Simulation summary

[HSE06] Al3GaP4 (P-43m), Sr(Al), an ordered alloy (remark: not checked against measurements): most positive stable charge state = 1 e, lowest charge state that is stable = -1 e
[HSE06] gallium arsenide, (Be(Ga) + O(As)) complex, charge -1, spin 1/2, about Cs symmetry, nucleus: As with 4 Ga at 2.46 Å, 6.21 Å from the atom with the most spin, mean of 2 alike (remark: this charge is never the stable one; rough, as it's sensitive to the k-mesh; the sign means little, as η is near 1): arsenic-75 quadrupolar coupling constant CQ = -5.81 MHz, quadrupole asymmetry parameter = 0.90
[G0W0@ωB97X-D3(BJ)//ωB97X-D3(BJ)] gaseous GaMe2(iPr), name: isopropyldimethylgallium (remark: not checked against measurements): negative of the energy of occupied level 14 relative to vacuum, counted from the highest, degenerate levels grouped = 25.2 eV, negative of the energy of occupied level 15 relative to vacuum, counted from the highest, degenerate levels grouped = 25.2 eV
[r2SCAN] amorphous ternary oxide containing gallium and zinc in a mole ratio of 1 to 1, Ga atom (with a share of the trapped electrons; neighbours O at 1.94, 1.94 and 1.96 Å; nearest metal Zn at 2.41 Å; 3.87 Å from the defect) at interstitial H (charge -1; as a hydroxyl; nearest metals Zn at 2.4 Å, Ga at 2.5 Å, Ga at 2.6 Å, Zn at 2.6 Å and Ga at 2.9 Å) (remark: not checked against measurements; a learned potential made the glass; metals trap two of the electrons; without the cell's charged background, about 0.2 eV higher per unit of positive charge; with the core hole its sign may differ): Ga 1s binding energy shift without final-state effects, relative to the Ga average in the defect-free film = 0.04 eV, initial-state gallium 1s core-electron binding energy minus that of the same atom without the defect = -0.16 eV
[r2SCAN+rVV10] perovskite cell of 8 SrTiO3 units with co-substitution of 1 Sr by Na and 1 Ti by Nb, one quasi-random cell, stress-free, space group Cm (remark: not checked against measurements): O character of the VBM = 0.98, titanium character of the conduction-band-edge states = 0.74, niobium character of the conduction-band-edge states = 0.18, oxygen character of the conduction-band-edge states = 0.06
[RPBE on r2SCAN geometries] Sn_W substitutional defect in amorphous Ta40W35Si25, mean over sites (remark: not checked against measurements; a learned potential made the glass; only 2 sites gave a value): E_sub with μ_Sn and μ_W set to the bulk elements = 1.28 eV
[HSE06 ΔSCF on r2SCAN+rVV10 geometries] bare GaN(10-10), surface Ga atom (bonded to 3 N, and to O of the adsorbate; level with the adsorbate-free surface's top heavy atom) beside intact adsorbed O3, coverage 1.01 per nm² (remark: its lab check passed, but had no case like this; at best metastable, as a reacted form is lower): Ga 2p3/2 binding energy shift relative to the substrate peak = 0.51 eV
[RPBE//rev-vdW-DF2] AlH(CH3)Cl* → Al(CH3)Cl* + H* on Al/Cu-terminated θ-CuAl2(101): reaction barrier measured from the adsorbed reactant = 0.15 eV, ETS − E(gas-phase reactant) = -0.63 eV
[LAK on r2SCAN geometries] amorphous ternary oxide containing indium and gallium in a mole ratio of 3 to 1, O atom (bonded to 2 In and 1 Ga; 3.14 Å from the defect) at interstitial H (charge +1; as a hydroxyl; nearest metals In at 2.6 Å, Ga at 2.6 Å, Ga at 2.7 Å, In at 2.9 Å and In at 2.9 Å) (remark: such values missed their lab check; a learned potential made the glass): nuclear quadrupole coupling constant C_Q of ¹⁷O = 5.30 MHz
[r2SCAN ΔSCF on r2SCAN+rVV10 geometries] OH-terminated β-Ga2O3(010) with 5.8 terminal and 5.8 bridging hydroxyls per nm², O atom (in C2H6GaO; bonded to H and Ga, and to Ga of the surface; accepting an H bond from O) of the adsorbed product of the step O-GaEt2* + H2O → O-GaEt(OH)* + C2H6 (earlier: GaEt3 binds at O-H and loses Et as C2H6), coverage 0.73 per nm² (remark: not checked against measurements; the product may have lower forms): EB(O 1s) − EB(O 1s of O bonded to 2 H in gas-phase H2O) = -2.65 eV, initial-state O 1s chemical shift referenced to O bonded to 2 H atoms in the free H2O molecule = 0.48 eV, O 1s final-state shift (screening part only) vs. O bonded to 2 H in H2O(g) = -3.13 eV
[r2SCAN+rVV10] initially bare Co(0001), after adsorbing 4.8 Cl per nm², 0.63 nm² cell: initial-state mean Bader charge of the surface cobalt atoms that go on to bond 1 added Cl = -0.02 e, Q_Bader (mean, after modification) of surface Co bonded to 1 added Cl = 0.15 e, mean Co–Co back-bond length before modification, for back bonds that stay intact, surface Co bonded to 1 of the added Cl = 2.442 Å, mean interatomic distance along intact Co–Co back bonds in the modified surface, for surface Co binding 1 added Cl = 2.455 Å
[TASK] Hf2=O• dangling bond near the a-HfO2/1L MoS2 interface, 1.2 Å into the amorphous HfO2 from interface 2 (remark: one site in one model; a metastable level in HSE06; the same calculation in HSE06 missed its lab check): 0/-1 transition energy above the valence-band top of single-layer MoS2 = 0.01 eV
[r2SCAN on HSE06 geometries] aluminum nitride, (O(N) + Zr(Al)) complex, charge +1, spin 1/2, about Cs symmetry, nucleus: N with 3 Al at 1.87 to 1.88 Å and 1 Zr at 2.21 Å, 2.21 Å from the atom with the most spin (remark: in a test radical the isotropic part was over 25% off the all-electron value): ¹⁴N isotropic hyperfine coupling constant = -0.17 MHz, ¹⁴N anisotropic hyperfine constant b (A∥ = a + 2b) = 1.87 MHz
[HSE06] baddeleyite (zirconia), (Ca(Zr) + F(O)) complex, charge 0, spin 1/2, on the O site with 3 Zr at a mean 2.09 Å, about C1 symmetry, nucleus: Ca with 1 F at 2.23 Å and 6 O at 2.26 to 2.40 Å, part of the defect, 2.36 Å from the atom with the most spin (remark: this charge is never the stable one; the isotropic part lacks core polarization): smallest-magnitude principal value of the ⁴³Ca hyperfine tensor = -8.09 MHz, ⁴³Ca principal hyperfine constant A2 (middle in magnitude) = -8.11 MHz, principal ⁴³Ca hyperfine coupling largest in magnitude = -15.5 MHz
[r2SCAN] titanium disilicide (Fddd), additional atom of phosphorus, having taken the site of one Si, which it pushed off, with a the shortest axis and c the longest (remark: not checked against measurements; a lower pair with a displaced host atom isn't counted; a host atom left its site as it relaxed; probably only metastable against splitting into two defects): E_f − E_f,min for P sites, Ti-rich limit bounded by zero native defect formation energy = 3.32 eV, E_f − E_f,min for P sites, Si-rich limit bounded by zero native defect formation energy = 1.49 eV, ΔEf relative to the most stable P site (midpoint chemical potentials) = 2.41 eV
[HISS] interstitial O near the interface of SiO2 on Si0.75Ge0.25(001) strained to Si, 0.9 Å into the Si0.75Ge0.25 from interface 2, bonded to 2 Si at charge 0 (remark: one site in one model; shallow levels aren't counted; the defect moves or rebonds away from this site): defect charge q stable over the whole Si0.75Ge0.25 bandgap = 0.00 e
[HSE06] interstitial H near the Ge(001)/HfO2 interface, 0.2 Å into the amorphous HfO2 from interface 1, the upper (001) face of Ge against HfO2, bonded to 1 O at charge +1, bonded to 1 O at charge -1 (remark: one site in one model; a metastable level; includes a wider rearrangement of the stack; the H stays a proton, with its electrons on the stack's own atoms; this method missed its lab check): E − Ev of Ge for the vertical 0 → -1 transition = 0.63 eV, lattice relaxation energy following the vertical 0 → -1 transition = 0.22 eV, mass-weighted structural difference between the equilibrium geometries in charge states 0 and -1 = 4.5 amu^½ Å
[DD-r2SCAN] β-silicon nitride (P63/m), (Al(Si) + B(Si)) complex, in its lowest form at each charge (remark: not checked against measurements): P_min (q = 0), lowest principal value of the elastic dipole tensor Pij (P > 0 for expansion) = -18.4 eV, intermediate eigenvalue of the elastic dipole tensor in charge state 0 (positive for lattice expansion) = 0.8 eV, largest eigenvalue of the defect force-dipole tensor at charge 0 (positive when the defect expands the lattice) = 14.0 eV
[rev-vdW-DF2] 4H-SiC(0001), with one OH on each top Si atom, band of the O-H stretch of hydrogen-bonded OH bonded to Hf and Si (one mode per cell) at the reacting site after the step O-H* + HfCl4 → O-HfCl3* + HCl, 1.0 nm² cell (remark: an idealized termination; the product may have lower forms): average length of the stretching bonds = 0.992 Å
[HSE06] near-interface V_O–N defect in the Al2SiO5/GaN(0001) stack, 0.8 Å into the amorphous Al2SiO5 from interface 1, the Ga face, (0001), of GaN against Al2SiO5 (remark: one site in one model; a lower structure may be missing; not checked against measurements): energy gain on capture of a free N atom (positive if bound) without change of the charge state +2 = 2.36 eV, nitrogen binding energy referenced to the free atom (Fermi energy at the GaN valence-band maximum, positive if favourable) = 2.36 eV, binding energy relative to an isolated N atom with the Fermi level at midgap of GaN (positive = bound) = 3.06 eV
[r2SCAN+rVV10] hydroxylated (101) face of α-cristobalite SiO2 with 4.9 OH nm⁻² present as single silanols, band of the Si-O stretch of OH bonded to Si (the higher in wavenumber of 2 such; one mode per cell) at the reacting site after the step O-H* + Hf(MeCp)2Me(OMe) → O-Hf(MeCp)Me(OMe)* + MeCpH, 1.6 nm² cell (remark: the product may have lower forms): average length of the stretching bonds = 1.614 Å, Cartesian spring constant between the bonded atoms along the internuclear axis = 28.2 eV/Å²
[PBEsol + harmonic transition-state theory on rescaled r2SCAN geometries and vibrations] ruthenium dioxide (P42/mnm), B hopping between interstitial positions, in the fastest direction, along [001] (remark: not checked against measurements; run without spin, though r2SCAN would give the crystal moments): log₁₀ D (D in m²/s) at 100 °C = -23.9, log₁₀ D (D in m²/s) at 400 °C = -15.9, log₁₀ D (D in m²/s) at 800 °C = -12.2, Arrhenius activation energy Ea of diffusion at 400 °C = 1.32 eV, common logarithm of the diffusion frequency factor D₀ in m²/s at 400 °C = -6.0
[PBE0-D3(BJ)/SMD//B3LYP-D4 with 12 explicit outer waters] solution-phase equilibrium [Sr(HSO4)(H2O)7]⁺ ⇄ [Sr(SO4)(H2O)7] + H⁺ (solvent: water), ligand, in any protonation state: sulfate (remark: the same calculation in ωB97M-V/SMD missed its lab check; the method's mean absolute error on like measurements is 2.2 log units): −log Ka at 25 °C = 2.4
[harmonic transition-state theory on optB88-vdW//rev-vdW-DF2] the reaction Ru(cymene)(tmm)* → Ru(CH2C(CH)CH2)(cymene)* + H* on Ru(0001) precovered with 3.8 NH per nm², 1.59 nm² cell, cymene: p-cymene, tmm: trimethylenemethane (remark: the same calculation in rev-vdW-DF2 missed its lab check on clean surfaces' barriers; any barrier to entering the layer is left out; may be too fast, as any rise to the separated fragments isn't counted): log₁₀ of the reaction probability per gas-surface collision at 300 °C, without blocking by the layer = -0.4